DFT results

We ran ωB97M-V/C-PCM//B3LYP-D4 on the aqueous oxidation of the Ge-Si bond of Ge(OSiH3)(SiH3)2-SiH3 (a cluster model of SiGe under its native oxide) by peracetic acid (3 further explicit waters, etchant at 1 mol/L, multistep oxidation) (remark: this method missed its lab check; ωB97M-V's barriers for Ge and SiGe are far above those from measured etch rates) and found that its Gibbs energy barrier at 25 °C (largest rise from the reactants or any minimum reached first) is 90.7 kJ/mol and its log10 of the Eyring rate per bond in s⁻¹ (25 °C, 1 mol/L of etchant) is -3.1.

When the aqueous SiH2(OH)-Ge(GeH3)3 + F⁻ reaction (Si–Ge cleavage, SiGe cluster model) (3 further explicit waters, etchant at 1 mol/L, associative path) is calculated with ωB97M-V/SMD//B3LYP-D4 (remark: this method missed its lab check; ωB97M-V's barriers for Ge and SiGe are far above those from measured etch rates), the Gibbs energy barrier at 25 °C (largest rise from the reactants or any minimum reached first) is 47.7 kJ/mol, the log10 of the Eyring rate per bond in s⁻¹ (25 °C, 1 mol/L of etchant) is 4.4 and the log10 of the second-order Eyring rate constant per bond in L mol⁻¹ s⁻¹ (25 °C, dilute limit) is 4.4.

When the aqueous cleavage of the Ge-F bond of [GeF5-F]²⁻ by water (3 further explicit waters, in pure water, dissociative path) is calculated with ωB97M-V/SMD//B3LYP-D4 (remark: this method missed its lab check; continuum solvation is poor at so high a charge), the Gibbs energy barrier at 25 °C (largest rise from the reactants or any minimum reached first) is 93.8 kJ/mol and the log10 of the Eyring rate per bond in s⁻¹ (25 °C, in pure water) is -3.6.

We ran LC-ωPBE-D3(BJ)/SMD//B3LYP-D4 on the SiF3-NH2 + H3PO4 reaction in water (Si–N bond breaking, silicon nitride cluster model) (3 further explicit waters, etchant at 1 mol/L, associative path) (remark: this method missed its lab check; another path, with a much lower barrier, may be taken instead; ωB97M-V's Si-N barriers are far below those from measured etch rates) and found that its Gibbs energy barrier at 25 °C (largest rise from the reactants or any minimum reached first) is 70.9 kJ/mol and its log10 of the Eyring rate per bond in s⁻¹ (25 °C, 1 mol/L of etchant) is 0.4.